First-principles data

crystal & symmetry & system & method & remark & result \\
\hline
tetragonal zirconium silicate & I4$_{1}$/amd, No. 141 & vacancy–P defect pair (V$_{\mathrm{Zr}}$–P$_{\mathrm{Si}}$), charge 0, spin 1/2, about C1 symmetry, nucleus: Zr with 8 O at 2.12 to 2.28 Å, 4.22 Å from the atom with the most spin & PBEsol on HSE06 geometries & this charge is never the stable one; the isotropic part is numerically unsure by about 3 MHz; the isotropic part lacks core polarization & isotropic component of the ⁹¹Zr hyperfine tensor 1.00 MHz \\
hexagonal gallium nitride & P6$_{3}$mc, No. 186 & Ca on Ga's site at the threading edge (a-type) dislocation, Burgers vector 1/3⟨11-20⟩, line along [0001], glide plane (1-100), core structure: 5/7 ring, one defect per 10.4 Å of line & dielectric-dependent r2SCAN hybrid on r2SCAN geometries & the same calculation in r2SCAN missed its lab check in Si & binding energy to the dislocation, positive if they attract, Fermi level 51% of the way up the gap, charge 0 at the core and -1 in the bulk 2.28 eV \\
diffusion of the pair of substitutional Si and a vacancy on Al sites in bulk θ-CuAl2 & - & - & r2SCAN meta-GGA & this method missed its lab check & migration energy barrier 0.75 eV \\
AlMe2(OiPr) adsorbed on bare Cu2O(111) & - & coverage 0.81 per nm², reacted: split into AlC4H10O (on Cu and O) and CH3 (on O), 1 Al-C bond opened & rev-vdW-DF2//r2SCAN+rVV10 & not checked against measurements; counts from the monomer, though the vapour can be largely dimers; other products may be lower & E$_{ads}$ for reactive adsorption from the gas phase (negative if exothermic) -3.36 eV \\
H elimination from adsorbed H$_{2}$O to adsorbed OH on Si-terminated IrSi(011) (lattice axes b < a < c) carrying 15.3 preadsorbed Si/nm² & - & periodic surface cell of 1.57 square nanometres & RPBE//rev-vdW-DF2 & not checked against measurements; the surface itself rearranges; the layer is metastable & reaction energy for separately adsorbed reactants and products -1.73 eV \\
the reaction Al(CH3)2Cl* → Al(CH3)Cl* + CH3* on Al-terminated γ-TiAl(110) precovered with 7.3 Br per nm² & - & 1.37 nm² cell & harmonic transition-state theory on RPBE//rev-vdW-DF2 & the surface itself rearranges; the layer has a lower arrangement that the search missed; the barrier may be too high, as the path starts above the reactants' lowest state; may include a further rebuilding of the surface; may be too fast, as any rise to the separated fragments isn't counted & log10 of the rate constant of the forward reaction in s⁻¹ at 200 °C -3.2; log10 of the rate constant of the forward reaction in s⁻¹ at 300 °C -0.7; log10 of the rate constant of the forward reaction in s⁻¹ at 400 °C 1.1 \\
V_P + H near the Al$_{2}$O$_{3}$/InP(001) interface with In termination & - & 2.0 Å below interface 1 on the InP side, top Al$_{2}$O$_{3}$/cation-terminated InP(001) interface & HSE06 hybrid DFT & one site in one model & total spin magnetization in charge state -2 0.00 Bohr magnetons; shortest bond length of the H atom, to In, charge state -2 1.789 Å; IAO charge of the H atom, charge state -2 -0.14 e \\
reaction Pt(CH3)3(Cp)* → Pt(CH3)2(Cp)* + CH3* on Si-terminated PtSi(011) (axes b < a < c) precovered with 2.5 H per nm² & - & periodic surface cell of 1.58 square nanometres & r2SCAN+rVV10//rev-vdW-DF2 & the same calculation in rev-vdW-DF2 missed its lab check on clean surfaces' barriers; only an estimate, as no saddle converged; it binds differently on the clean surface & E$_{TS}$(covered) − E$_{TS}$(clean), both relative to the gas phase 0.18 eV \\
free-standing graphene membrane with a 21.8° 5-7 tilt grain boundary and one N atom & - & - & RPBE-D3(0) on r2SCAN+rVV10 geometries & r2SCAN+rVV10 missed the one such barrier measured; bonds of the sheet break open; only between two bound sites, not for getting free; leaving the opening costs more; partly strain, at r2SCAN+rVV10's lattice constant & barrier to cross the sheet from the site where it first adsorbs 1.20 eV \\
reaction Ru(EtCp)2* → Ru(cyclo[C(CHCH3)CHCHCHCH])(EtCp)* + H* on Al-terminated RuAl(100) precovered with 22.3 Ru per nm² & - & periodic surface cell of 1.61 square nanometres & harmonic transition-state theory on r2SCAN+rVV10//rev-vdW-DF2 & the same calculation in rev-vdW-DF2 missed its lab check on clean surfaces' barriers; may include the slab's own magnetism; an adsorbate's ring lies on the surface, and has nearly left its metal; it may split as it lands; the search may have missed a lower arrangement of the layer; may be too fast, as any rise to the separated fragments isn't counted & log10 of the rate constant of the forward reaction in s⁻¹ at 200 °C 12.7; log10 of the rate constant of the forward reaction in s⁻¹ at 300 °C 12.8; log10 of the rate constant of the forward reaction in s⁻¹ at 400 °C 12.8 \\
tetragonal (P42/nmc) Hf0.5Zr0.5O2 with La on 6.25% of the cation sites and Ta on 6.25% of the cation sites & - & clamped to the polar phase's (001) plane at -2% biaxial strain, in its own lowest orientation, one quasi-random Hf14Zr14La2Ta2O64 cell & DFT-LDA & the same calculation in r2SCAN+rVV10 missed its lab check & relative energy (polar Pca2_1 film = 0) -1.2 meV per formula unit \\
aluminum nitride & - & Ge–C defect pair (Ge$_{\mathrm{Al}}$–C$_{\mathrm{N}}$), charge +1, spin 1/2, about Cs symmetry, nucleus: N with 4 Al at 1.88 to 1.93 Å, 3.09 Å from the atom with the most spin & r2SCAN on HSE06 geometries & in a test radical the isotropic part was over 25% off the all-electron value & isotropic part of the nitrogen-14 hyperfine tensor 7.46 MHz; dipolar hyperfine coupling T of ¹⁴N (A∥ = A$_{iso}$ + 2T) 3.51 MHz \\
amorphous SiOCN with 11 at.% H (Si$_{40}$O$_{40}$N$_{18}$C$_{10}$H$_{14}$ model) & - & one CO molecule, at one cell's bottleneck, in a ring of 8 Si, 2 C, 1 N and 5 O atoms, centred 1.94 Å from the nearest atom of the undisturbed glass, closest contact C to H 2.32 Å & r2SCAN on r2SCAN+rVV10 geometries & not checked against measurements; the glass is a bond-switching model; for the intact gas, which may also react with the glass & E$_{TS}$ − E$_{gas}$ for permeation (TS: highest point of the easiest path through the glass, gas: free-gas reference state) 1.26 eV; E$_{a}$ for diffusion (highest transition state on the easiest route through the glass vs. the most stable site) 1.41 eV \\
amorphous SiO$_{2}$ (4.1 F nm⁻²) & - & ligand transfer F* + In(CH3)3 → CH3* + InF(CH3)2, which hands CH3 to a top Si atom (originally bonded to 3 O and 1 F), in-plane supercell area: 1.45 nm2 & transition-state theory on rev-vdW-DF2//r2SCAN+rVV10 & r2SCAN+rVV10 missed its lab check on barriers; one patch of a glass that a learned potential made; the surface is metastable, as it has a lower form & log10 of the gas-surface reaction rate per open site in s⁻¹ at 1 Torr and 150 °C, gas phase as the initial state -9.8; log10 of the gas-surface reaction rate per open site in s⁻¹ at 1 Torr and 250 °C, gas phase as the initial state -8.0; log10 of the gas-surface reaction rate per open site in s⁻¹ at 1 Torr and 350 °C, gas phase as the initial state -6.8; log10 k (k in s⁻¹) at 150 °C, starting from the adsorbed state -3.9; log10 k (k in s⁻¹) at 250 °C, starting from the adsorbed state -1.0; log10 k (k in s⁻¹) at 350 °C, starting from the adsorbed state 0.9 \\
the reaction Me-amd* → CH3NC(CH3)NCH2* + H* on Al-terminated NiAl(100) & - & Me-amd: N,N'-dimethylacetamidinate & rev-vdW-DF2 & - & C–H distance in the transition state, breaking bond 1.66 Å; transition-state imaginary-mode wavenumber with immobile slab atoms, sign dropped 685 cm⁻¹; net Bader charge of the adsorbate at the transition state -2.42 e; zero-point energy contribution to the forward activation barrier -0.16 eV \\
wet-etch step in which aqueous HF$_{2}$⁻ breaks the Si-H bond of the silicon model cluster Si(SiH$_{3}$)$_{3}$-H & - & plus 6 explicit H2O, etchant conc. 1 M, proceeding associatively & r2SCAN-D4/SMD//B3LYP-D4 & this method missed its lab check; the change with temperature is unreliable & log10 of the per-bond transition state theory rate in s⁻¹ at 80 °C in 1 M etchant -2.4 \\